Calculated properties

MnFe (space group P-6m2), ordering with P-6m2 symmetry, 64% of pairs unlike by HSE -> calculated band gap 0.0 eV
HfS2 (space group R-3m) by HSE -> calculated smallest direct gap 2.728 eV
Ti4MnMoNi2 (space group P4/mmm) by SevenNet-l3i5 (machine-learned potential) -> bulk modulus 179 GPa
PtSn2Ta2S10 (space group P-3m1), using the PtSn2V2S10 cell parameters by GAM -> density of states within about 0.4 eV of the Fermi level 0.242 states/eV per atom
AgPAsN (space group C2) by rMS-RPBEl -> calculated band gap 0.0 eV
ordered AlP0.75As0.25 (space group R3m), using the Ga4P3As cell parameters by r²SCAN -> hole mass (harmonic mean over directions) 0.365 m_e
Mn3Pd4In (space group I4/mmm), under an applied pressure of 8 GPa by GGA-PBEsol (remark: not the ground state) -> lattice constant a 4.021 Å, density 10.25 g/cm³, mean distance to the nearest neighbour 2.648 Å, shortest distance from In to its first shell of neighbours 2.719 Å, longest distance from In to its first shell of neighbours 2.844 Å, change in volume -4.754 %
Rb2Pb2PAs (space group P3m1) by GGA-PBEsol -> formation energy -0.3 eV per atom